DFT results

We ran PBEsol on r²SCAN geometries on the recoil ejection of O from the surface of monoclinic HfO2(001) after fluorination, with 7.6 bridging F per nm² (O recoil at polar 25° from the outward normal, random open azimuth, O 0.21 Å below the topmost atom with 2 bonds to surface Hf atoms, 1.06 nm² slab cell, 0 K) (remark: not checked against measurements) and found that its unrelaxed binding energy of O (cost of removal as a neutral atom, all atoms fixed) is 10.14 eV.